Within rigid-ion Morse (force field), orthorhombic Mg2 O7 Sr1 Ti2 in Imm2, No. 44 (remark: doubtful) is found to have a cell volume per atom of 11.2 Å³/atom. Within r²SCAN, orthorhombic Hg2 Se1 Te2 Zn1 in Imm2, No. 44 is found to have a heat of formation of -0.34 eV/atom. Within r²SCAN, AlB4N5 in R3m is found to have a heat of formation of -1.12 eV/atom. Within r2SCAN+D3(BJ), monoclinic Mg1 O3 Sn1 in P2_1/m, No. 11 (remark: without LO-TO splitting) is found to have a top zone-centre optical mode of 768 cm-1.